{"compound": "TiNb3Li4 intermetallic", "space_group": "Im-3m", "system": "ε_biax = -1% in the (111) plane", "method": "DFT-LDA", "calculated band gap [eV]": 0.0}